{"compound": "Hf₂ZrMoN₄", "space_group": "Pmmm", "method": "SevenNet-l3i5 (machine-learned potential)", "shear modulus (Hill average) [GPa]": 76.93, "Young's modulus (Hill average) [GPa]": 209.9, "Poisson's ratio (Hill average)": 0.364, "longitudinal speed of sound in a polycrystal [km/s]": 5.771, "transverse speed of sound in a polycrystal [km/s]": 2.668, "elastic Debye temperature [K]": 396.1}